Computed values

Crystal, System, Theory, Remark, Initial-state O 1s binding-energy shift (relative to its element's mean in the defect-free film) [eV], Initial-state O 1s binding-energy shift (relative to the same atom without the defect) [eV]
amorphous InGaZnO4 of low density (4.75 g/cm³), "O atom (bonded to 1 In, 1 Ga and 2 Zn; 3.36 Å from the defect) at an O vacancy holding two H (charge +2; as one H on metal and a hydroxyl; the missing O was bonded to 1 Ga and 2 Zn; nearest metals Ga at 1.8 Å, Zn at 2.5 Å, Zn at 2.8 Å, In at 3.1 Å and Ga at 3.7 Å)", r²SCAN, "not checked against measurements; a learned potential made the glass; without the cell's charged background, about 0.2 eV higher per unit of positive charge; with the core hole its sign may differ", 0.27, 0.07